Simulation summary

compound	case	method	remark	result
substitutional Y_Hf defect at the (010) 180° domain wall of Pca2_1 Hf0.5Zr0.5O2	with the tetragonal pattern reversed and the polar layers in register, which is locally Pbca, cations ordered in planes that alternate along c, at +1% biaxial strain across the polar axis, charge -1, defect at (0, 0, 0) of the non-polar parent's cell, one defect per 53 Å² of wall, wall moving with oxygen crossing the cation plane	r2SCAN+rVV10	not checked against measurements; uncorrected for its images' field, which can attract the wall	domain-wall step barrier through the defect, easier direction 0.857 eV; energy barrier for the domain wall to step through the defect in the harder direction 0.886 eV; overall energy barrier for the domain wall to pass the defect, easier direction 0.857 eV; overall DW propagation barrier across the defect site (harder direction) 0.886 eV
substitutional Hf_Zr defect at the (100) 180° domain wall of Pca2_1 Hf0.5Zr0.5O2	tetragonal pattern preserved, polar layers aligned, layered cation ordering alternating along c, charge state 0, defect at (0.5, 0, 0.5) in the nonpolar parent cell, one defect per 51 Å² of wall area, wall motion with O remaining inside its cation tetrahedron	HSE06 on r2SCAN+rVV10 geometries	not checked against measurements; the fixed cell favours places midway through a step; depends on the cell's width	domain-wall step barrier through the defect, easier direction 0.325 eV; energy barrier for the domain wall to step through the defect in the harder direction 0.325 eV; overall energy barrier for the domain wall to pass the defect, easier direction 0.331 eV; overall DW propagation barrier across the defect site (harder direction) 0.332 eV
substitutional Pb_Hf defect at the (010) 180° domain wall of Pca2_1 Hf0.5Zr0.5O2	opposite sign of tetragonal distortion in the two domains, no polar-layer offset, local Pbca structure, cations layered along [001], defect of charge 0 at fractional coordinates (0, 0, 0) of the paraelectric parent, wall area 53 Å² per defect, oxygen crosses the cation plane as the wall moves	r2SCAN on r2SCAN+rVV10 geometries	not checked against measurements	domain-wall step barrier through the defect, easier direction 0.833 eV; energy barrier for the domain wall to step through the defect in the harder direction 0.867 eV; overall energy barrier for the domain wall to pass the defect, easier direction 0.852 eV; overall DW propagation barrier across the defect site (harder direction) 0.867 eV; domain-wall propagation barrier in the absence of the defect, at equal wall area 0.774 eV
Hf_Al substitutional defect at the 180° DW on (21-30) in wz-AlN	+2% biaxial basal-plane strain, IDB* whose step shifts kinks spaced 2½ cells apart, defect in charge state +1, 82 Å² of boundary per defect	r2SCAN on r2SCAN+rVV10 geometries	not checked against measurements; uncorrected for its images' field, which can attract the wall	domain-wall step barrier through the defect, easier direction 0.595 eV; energy barrier for the domain wall to step through the defect in the harder direction 0.601 eV; overall energy barrier for the domain wall to pass the defect, easier direction 0.948 eV; overall DW propagation barrier across the defect site (harder direction) 0.954 eV
N vacancy at the 180° domain wall on (10-10) in wurtzite AlN	IDB* in the zigzag orientation, -2% equibiaxial strain transverse to the polarization, +1 charge state, 92 Å² of boundary per defect, propagation restricted to a planar wall	HSE06 on r2SCAN+rVV10 geometries	not checked against measurements; uncorrected for its images' field, which can attract the wall	domain-wall step barrier through the defect, easier direction 3.230 eV; energy barrier for the domain wall to step through the defect in the harder direction 3.538 eV; overall energy barrier for the domain wall to pass the defect, easier direction 4.043 eV; overall DW propagation barrier across the defect site (harder direction) 4.049 eV
substitutional Ta on the Nb site at the 180° (11-20) domain wall of LiNbO3 (R3c)	Y-wall, charge state 0, defect site (0, 0, 0) in rhombohedral coordinates of the non-polar reference structure, 82 Å² wall area per defect	HSE06 on r2SCAN+rVV10 geometries	not checked against measurements	domain-wall step barrier through the defect, easier direction 0.174 eV; energy barrier for the domain wall to step through the defect in the harder direction 0.175 eV; overall energy barrier for the domain wall to pass the defect, easier direction 0.265 eV; overall DW propagation barrier across the defect site (harder direction) 0.265 eV; domain-wall propagation barrier in the absence of the defect, at equal wall area 0.219 eV
O_N substitutional defect at the 180° DW on (10-10) in wz-GaN	IDB* zigzag inversion boundary, net charge +1 on the defect, defect density on the wall 1 per 99 Å², wall moving as a whole flat front	HSE06 on r2SCAN+rVV10 geometries	not checked against measurements; the path didn't fully converge; uncorrected for its images' field, which can attract the wall	domain-wall step barrier through the defect, easier direction 3.127 eV; energy barrier for the domain wall to step through the defect in the harder direction 3.408 eV; overall energy barrier for the domain wall to pass the defect, easier direction 3.628 eV; overall DW propagation barrier across the defect site (harder direction) 3.636 eV
Si_Zn substitutional defect at the 180° DW on (21-30) in wz-ZnO	IDB* inversion domain boundary, kinks every 2½ unit cells, wall step by motion of these kinks, defect charge +2, 1 defect per 89 Å² of wall	LDA on r2SCAN+rVV10 geometries	not checked against measurements; uncorrected for its images' field, which can attract the wall	domain-wall step barrier through the defect, easier direction 0.738 eV; energy barrier for the domain wall to step through the defect in the harder direction 0.747 eV; overall energy barrier for the domain wall to pass the defect, easier direction 0.738 eV; overall DW propagation barrier across the defect site (harder direction) 0.864 eV
Mg_Al substitutional defect at the 180° DW on (21-30) in wz-AlN	-2% biaxial basal-plane strain, IDB* whose step shifts kinks spaced 2½ cells apart, defect in charge state -1, 81 Å² of boundary per defect	r2SCAN on r2SCAN+rVV10 geometries	not checked against measurements; uncorrected for its images' field, which can attract the wall	domain-wall step barrier through the defect, easier direction 1.140 eV; energy barrier for the domain wall to step through the defect in the harder direction 1.150 eV; overall energy barrier for the domain wall to pass the defect, easier direction 1.428 eV; overall DW propagation barrier across the defect site (harder direction) 1.464 eV
Sc_Ga–V_N complex at the 180° (10-10) domain wall in wurtzite GaN	zigzag-type IDB*, q = +1, defect coordinates (0.333, 0.667, 0) and (0.333, 0.667, -0.5) referred to the non-polar parent structure, defect coverage of one per 99 Å² of wall, planar wall displacement	HSE06 on r2SCAN+rVV10 geometries	not checked against measurements; uncorrected for its images' field, which can attract the wall	domain-wall step barrier through the defect, easier direction 3.084 eV; energy barrier for the domain wall to step through the defect in the harder direction 3.489 eV; overall energy barrier for the domain wall to pass the defect, easier direction 3.842 eV; overall DW propagation barrier across the defect site (harder direction) 3.859 eV
substitutional N_O defect at the (010) 180° domain wall of Pca2_1 Hf0.5Zr0.5O2	with the tetragonal pattern reversed and the polar layers in register, which is locally Pbca, cations ordered in planes that alternate along c, at +1% biaxial strain across the polar axis, charge -1, defect at (0.25, 0.75, 0.25) of the non-polar parent's cell, 3-fold O site, one defect per 53 Å² of wall, wall moving with oxygen crossing the cation plane	r2SCAN on r2SCAN+rVV10 geometries	not checked against measurements; uncorrected for its images' field, which can attract the wall	domain-wall step barrier through the defect, easier direction 0.821 eV; energy barrier for the domain wall to step through the defect in the harder direction 0.886 eV; overall energy barrier for the domain wall to pass the defect, easier direction 0.883 eV; overall DW propagation barrier across the defect site (harder direction) 0.919 eV
F_N substitutional defect at the 180° DW on (10-10) in wz-GaN	IDB* zigzag inversion boundary, net charge +2 on the defect, defect density on the wall 1 per 99 Å², wall moving as a whole flat front	HSE06 on r2SCAN+rVV10 geometries	not checked against measurements; uncorrected for its images' field, which can attract the wall	domain-wall step barrier through the defect, easier direction 2.854 eV; energy barrier for the domain wall to step through the defect in the harder direction 3.457 eV; overall energy barrier for the domain wall to pass the defect, easier direction 3.801 eV; overall DW propagation barrier across the defect site (harder direction) 3.848 eV
substitutional Al_Hf defect at the (010) 180° domain wall of Pca2_1 Hf0.5Zr0.5O2	with the tetragonal pattern kept and the polar layers in register, cations ordered in planes that alternate along c, at -2% biaxial strain across the polar axis, charge -1, defect at (0, 0, 0) of the non-polar parent's cell, one defect per 53 Å² of wall, wall moving with oxygen staying in its cation tetrahedron	PBEsol on r2SCAN+rVV10 geometries	not checked against measurements; the periodic cell distorts the wall's potential step; a lower state, in which the wall leaves or distant rows reverse, isn't counted; corrected for a drift in the clean cell's energy; uncorrected for its images' field, which can attract the wall	domain-wall step barrier through the defect, easier direction 0.125 eV; energy barrier for the domain wall to step through the defect in the harder direction 0.323 eV
Gd substituting for Hf paired with an O vacancy at the 180° domain wall on (010) in polar orthorhombic (Pca2₁) HfO2	wall: locally Pbca with tetragonal pattern reversed and polar layers in register, charge: +1, defect positions: (0, 0, 0) and (0.25, -0.25, -0.25) in nonpolar parent cell, site: O (CN 3), wall area per complex: 53 Å², wall motion: O crosses cation plane	r2SCAN+rVV10	not checked against measurements; the defect partly reverses its neighbours; the defect changes its form as the wall passes; a layer can be half reversed, so the wall's places are only nominal; the defect's form is only metastable; a lower path may be missing; uncorrected for its images' field, which can attract the wall	domain-wall step barrier through the defect, easier direction 1.056 eV; energy barrier for the domain wall to step through the defect in the harder direction 1.259 eV; overall energy barrier for the domain wall to pass the defect, easier direction 1.296 eV; overall DW propagation barrier across the defect site (harder direction) 1.533 eV
La substituting for Hf paired with an O vacancy at the 180° domain wall on (010) in polar orthorhombic (Pca2₁) Hf0.5Zr0.5O2	Pbca-like DW, reversed tetragonal mode, in-register polar layers, c-layered cations, q = +1, pair at nonpolar parent positions (0, 0, 0) and (-0.25, -0.25, -0.25), O site (CN = 3), ADW = 53 Å² per pair, DW motion via the through-cation-plane O path	r2SCAN on r2SCAN+rVV10 geometries	not checked against measurements; uncorrected for its images' field, which can attract the wall	domain-wall step barrier through the defect, easier direction 0.677 eV; energy barrier for the domain wall to step through the defect in the harder direction 1.859 eV; overall energy barrier for the domain wall to pass the defect, easier direction 0.892 eV; overall DW propagation barrier across the defect site (harder direction) 2.064 eV
B in place of Al at the 180° domain wall on (21-30) in wurtzite AlN	an IDB* with a kink every 2½ cells, whose step moves those kinks, charge 0, one defect per 123 Å² of wall	PBEsol on r2SCAN+rVV10 geometries	not checked against measurements	domain-wall step barrier through the defect, easier direction 1.225 eV; energy barrier for the domain wall to step through the defect in the harder direction 1.225 eV; overall energy barrier for the domain wall to pass the defect, easier direction 1.596 eV; overall DW propagation barrier across the defect site (harder direction) 1.597 eV; domain-wall propagation barrier in the absence of the defect, at equal wall area 1.397 eV
La_Ga substitutional defect at the 180° DW on (21-30) in wz-GaN	IDB* inversion domain boundary, kinks every 2½ unit cells, wall step by motion of these kinks, defect charge 0, 1 defect per 87 Å² of wall	LDA on r2SCAN+rVV10 geometries	not checked against measurements	domain-wall step barrier through the defect, easier direction 0.802 eV; energy barrier for the domain wall to step through the defect in the harder direction 0.825 eV; overall energy barrier for the domain wall to pass the defect, easier direction 1.351 eV; overall DW propagation barrier across the defect site (harder direction) 1.468 eV; domain-wall propagation barrier in the absence of the defect, at equal wall area 1.146 eV
substitutional N_O defect at the (010) 180° domain wall of Pca2_1 HfO2	with the tetragonal pattern reversed and the polar layers in register, which is locally Pbca, at +1% biaxial strain across the polar axis, charge -1, defect at (0.25, 0.75, 0.25) of the non-polar parent's cell, 3-fold O site, one defect per 53 Å² of wall, wall moving with oxygen crossing the cation plane	r2SCAN+rVV10	not checked against measurements; uncorrected for its images' field, which can attract the wall	domain-wall step barrier through the defect, easier direction 0.845 eV; energy barrier for the domain wall to step through the defect in the harder direction 0.900 eV; overall energy barrier for the domain wall to pass the defect, easier direction 0.922 eV; overall DW propagation barrier across the defect site (harder direction) 0.955 eV
Y in place of Hf at the 180° domain wall on (010) in polar orthorhombic (Pca21) HfO2	with the tetragonal pattern reversed and the polar layers in register, which is locally Pbca, charge -1, defect at (0, 0, 0) of the non-polar parent's cell, one defect per 53 Å² of wall, wall moving with oxygen staying in its cation tetrahedron	LDA on r2SCAN+rVV10 geometries	not checked against measurements; uncorrected for its images' field, which can attract the wall	domain-wall step barrier through the defect, easier direction 1.794 eV; energy barrier for the domain wall to step through the defect in the harder direction 1.839 eV; overall energy barrier for the domain wall to pass the defect, easier direction 2.164 eV; overall DW propagation barrier across the defect site (harder direction) 2.197 eV
substitutional H_O defect at the (010) 180° domain wall of Pca2_1 HfO2	4-coordinate O site, defect at (0.25, 0.25, 0.25) of the nonpolar prototype cell, charge state +1, one per 53 Å² of a wall that preserves the tetragonal pattern and polar-layer registry and moves with each O staying in its cation tetrahedron	PBEsol on r2SCAN+rVV10 geometries	not checked against measurements; uncorrected for its images' field, which can attract the wall	domain-wall step barrier through the defect, easier direction 0.074 eV; energy barrier for the domain wall to step through the defect in the harder direction 0.419 eV; overall energy barrier for the domain wall to pass the defect, easier direction 0.660 eV; overall DW propagation barrier across the defect site (harder direction) 0.661 eV
substitutional N_O defect at the (010) 180° domain wall of Pca2_1 ZrO2	Pbca-like wall, tetragonal mode reversed, polar layers in registry, charge state -1, defect at (0.25, 0.25, 0.25) in the nonpolar parent cell, 4-fold coordinated O site, one defect per 54 Å² of wall, wall motion with O passing through the cation plane	HSE06 on r2SCAN+rVV10 geometries	not checked against measurements; uncorrected for its images' field, which can attract the wall	domain-wall step barrier through the defect, easier direction 0.778 eV; energy barrier for the domain wall to step through the defect in the harder direction 0.789 eV; overall energy barrier for the domain wall to pass the defect, easier direction 0.841 eV; overall DW propagation barrier across the defect site (harder direction) 0.856 eV
substitutional Al_Hf defect at the (010) 180° domain wall of Pca2_1 HfO2	with the tetragonal pattern reversed and the polar layers in register, which is locally Pbca, at +1% biaxial strain across the polar axis, charge -1, defect at (0, 0, 0) of the non-polar parent's cell, one defect per 53 Å² of wall, wall moving with oxygen crossing the cation plane	HSE06 on r2SCAN+rVV10 geometries	not checked against measurements; uncorrected for its images' field, which can attract the wall	domain-wall step barrier through the defect, easier direction 0.677 eV; energy barrier for the domain wall to step through the defect in the harder direction 0.981 eV; overall energy barrier for the domain wall to pass the defect, easier direction 1.330 eV; overall DW propagation barrier across the defect site (harder direction) 1.331 eV
substitutional H_O defect at the (010) 180° domain wall of Pca2_1 Hf0.5Zr0.5O2	wall: tetragonal pattern retained and polar layers in register, cation order: alternating planes along c, charge: +1, defect position: (0.25, 0.75, 0.25) in nonpolar parent cell, site: O (CN 3), wall area per defect: 53 Å², wall motion: O stays in its cation tetrahedron	PBEsol on r2SCAN+rVV10 geometries	not checked against measurements; uncorrected for its images' field, which can attract the wall	domain-wall step barrier through the defect, easier direction 0.054 eV; energy barrier for the domain wall to step through the defect in the harder direction 0.076 eV; overall energy barrier for the domain wall to pass the defect, easier direction 0.178 eV; overall DW propagation barrier across the defect site (harder direction) 0.202 eV
substitutional Gd_Zr defect at the (010) 180° domain wall of Pca2_1 ZrO2	Pbca-type wall (tetragonal X2⁻ mode changes sign, polar layers in register), net charge -1, defect at fractional position (0, 0, 0) of the nonpolar parent, wall area 54 Å² per defect, wall migration by the shift-across path (O crosses the cation plane)	LDA on r2SCAN+rVV10 geometries	not checked against measurements; uncorrected for its images' field, which can attract the wall	domain-wall step barrier through the defect, easier direction 0.710 eV; energy barrier for the domain wall to step through the defect in the harder direction 0.760 eV; overall energy barrier for the domain wall to pass the defect, easier direction 0.746 eV; overall DW propagation barrier across the defect site (harder direction) 0.791 eV
Zr in place of Ti at the 180° domain wall on (100) in tetragonal PbTiO3	with a and b clamped to SrTiO3, charge 0, defect at (0.5, 0.5, 0.5) of the non-polar parent's cell, one defect per 145 Å² of wall, wall moving held flat	LDA on r2SCAN+rVV10 geometries	not checked against measurements; may not be converged with the cell's length	domain-wall step barrier through the defect, easier direction 0.690 eV; energy barrier for the domain wall to step through the defect in the harder direction 0.690 eV; overall energy barrier for the domain wall to pass the defect, easier direction 0.940 eV; overall DW propagation barrier across the defect site (harder direction) 0.940 eV; domain-wall propagation barrier in the absence of the defect, at equal wall area 0.849 eV
vacancy of Pb paired with a vacancy of O at the 180° domain wall on (100) in tetragonal PbTiO3	a and b fixed to the SrTiO3 lattice, charge state 0, defect pair at (0, 0, 0) and (-0.5, -0.5, 0) in the nonpolar parent cell, wall area 65 Å² per pair, wall kept planar during motion	PBEsol on r2SCAN+rVV10 geometries	not checked against measurements; the defect partly reverses its neighbours	domain-wall step barrier through the defect, easier direction 0.101 eV; energy barrier for the domain wall to step through the defect in the harder direction 0.199 eV; overall energy barrier for the domain wall to pass the defect, easier direction 0.711 eV; overall DW propagation barrier across the defect site (harder direction) 0.711 eV
scandium replacing aluminum paired with oxygen replacing nitrogen at the 180-degree domain wall on (21-30) in wurtzite AlN	IDB* domain wall, kink-to-kink distance 2½ cells, step carried by the kinks already present, charge +1, two-site defect at (0.333, 0.667, 0) and (0.333, 0.667, 0.5) of the nonpolar parent unit cell, planar defect density of 1 per 82 Å² of wall	HSE06 on r2SCAN+rVV10 geometries	not checked against measurements; uncorrected for its images' field, which can attract the wall	domain-wall step barrier through the defect, easier direction 0.620 eV; energy barrier for the domain wall to step through the defect in the harder direction 0.761 eV; overall energy barrier for the domain wall to pass the defect, easier direction 1.226 eV; overall DW propagation barrier across the defect site (harder direction) 1.534 eV
substitutional Hf_Zr defect at the (010) 180° domain wall of Pca2_1 ZrO2	tetragonal motif maintained across the boundary, polar layers not offset, defect with charge 0 at (0, 0, 0) in the paraelectric parent cell, 54 Å² of boundary per defect, boundary motion via O ions shifting inside their own cation tetrahedra	r2SCAN+rVV10	not checked against measurements	domain-wall step barrier through the defect, easier direction 0.084 eV; energy barrier for the domain wall to step through the defect in the harder direction 0.126 eV; overall energy barrier for the domain wall to pass the defect, easier direction 0.143 eV; overall DW propagation barrier across the defect site (harder direction) 0.146 eV; domain-wall propagation barrier in the absence of the defect, at equal wall area 0.096 eV
substitutional Nd_Hf defect at the (010) 180° domain wall of Pca2_1 Hf0.5Zr0.5O2	opposite sign of tetragonal distortion in the two domains, no polar-layer offset, local Pbca structure, cations layered along [001], defect of charge -1 at fractional coordinates (0, 0, 0) of the paraelectric parent, wall area 53 Å² per defect, oxygen crosses the cation plane as the wall moves	PBEsol on r2SCAN+rVV10 geometries	not checked against measurements; uncorrected for its images' field, which can attract the wall	domain-wall step barrier through the defect, easier direction 0.755 eV; energy barrier for the domain wall to step through the defect in the harder direction 0.826 eV; overall energy barrier for the domain wall to pass the defect, easier direction 0.821 eV; overall DW propagation barrier across the defect site (harder direction) 0.881 eV
a vacancy of O at the 180° domain wall on (11-20) in R3c LiNbO3	the Y wall, charge +2, defect at (0.625, 0.875, 0.25) of the non-polar parent's rhombohedral cell, one defect per 82 Å² of wall	r2SCAN+rVV10	not checked against measurements; uncorrected for its images' field, which can attract the wall	domain-wall step barrier through the defect, easier direction 0.155 eV; energy barrier for the domain wall to step through the defect in the harder direction 0.309 eV; overall energy barrier for the domain wall to pass the defect, easier direction 0.416 eV; overall DW propagation barrier across the defect site (harder direction) 0.436 eV
Ti in place of Ga at the 180° domain wall on (10-10) in wurtzite GaN	the zigzag inversion boundary IDB*, charge +1, one defect per 99 Å² of wall, wall moving held flat	PBEsol on r2SCAN+rVV10 geometries	not checked against measurements; uncorrected for its images' field, which can attract the wall	domain-wall step barrier through the defect, easier direction 2.914 eV; energy barrier for the domain wall to step through the defect in the harder direction 2.952 eV; overall energy barrier for the domain wall to pass the defect, easier direction 3.445 eV; overall DW propagation barrier across the defect site (harder direction) 3.454 eV
Al replacing Ti at the 180° (100) DW in tetragonal-phase BaTiO3	epitaxially strained to SrTiO3 (a and b fixed), charge state q = -1, defect at fractional coordinates (0.5, 0.5, 0.5) of the non-polar parent cell, one defect per 65 Å² of wall, planar wall motion	PBEsol on r2SCAN+rVV10 geometries	not checked against measurements; uncorrected for its images' field, which can attract the wall	domain-wall step barrier through the defect, easier direction 0.174 eV; energy barrier for the domain wall to step through the defect in the harder direction 0.174 eV; overall energy barrier for the domain wall to pass the defect, easier direction 0.318 eV; overall DW propagation barrier across the defect site (harder direction) 0.319 eV